Computed values

amorphous Ga-Zn-O with Ga:Zn = 1:1, Zn atom (bonded to 5 O; 3.96 Å from the defect) at an O vacancy holding one H (charge -1; as H on metal; the missing O was bonded to 1 Ga and 3 Zn; nearest metals Zn at 1.7 Å, Ga at 1.7 Å, Zn at 1.8 Å, Zn at 2.1 Å and Zn at 3.7 Å) by HSE06 on r2SCAN geometries (remark: such values missed their lab check; a learned potential made the glass; it may ionize in a larger cell; metals trap two of the electrons) -> quadrupole coupling C_Q of ⁶⁷Zn -22.3 MHz
amorphous In-Zn-O with In:Zn = 1:2, Zn atom (bonded to 4 O at 1.91 to 1.95 Å), defect-free, melt-quenched sample 5 by HSE06 on r2SCAN geometries (remark: such values missed their lab check; a learned potential made the glass) -> quadrupole coupling C_Q of ⁶⁷Zn 12.5 MHz
amorphous In-Zn-O with In:Zn = 1:3, Zn atom (bonded to 4 O; 3.38 Å from the defect) at an O vacancy with one H 3.2 Å away (charge -1; as H on metal; the missing O was bonded to 4 Zn; the metals nearest to the vacant site are Zn at 1.5 Å, Zn at 1.6 Å, Zn at 2.0 Å, Zn at 2.7 Å and Zn at 3.2 Å) by LAK on r2SCAN geometries (remark: such values missed their lab check; a learned potential made the glass; it may ionize in a larger cell; metals trap two of the electrons, and in HSE06 such forms are almost never as stable as charge +1) -> quadrupole coupling C_Q of ⁶⁷Zn -12.2 MHz
amorphous In-Ga-Zn-O (In:Ga:Zn = 1:1:2), Zn atom (bonded to 4 O; 3.30 Å from the defect) at an O vacancy holding two H (charge 0; as two H on metals; the missing O was bonded to 1 Ga and 2 Zn; nearest metals Ga at 1.9 Å, Zn at 1.9 Å, Zn at 2.1 Å, Zn at 3.1 Å and Ga at 3.3 Å) by DFT (r2SCAN) (remark: such values missed their lab check; a learned potential made the glass; the sign means little, as η is near 1) -> quadrupole coupling C_Q of ⁶⁷Zn 12.0 MHz, field-gradient asymmetry η 0.90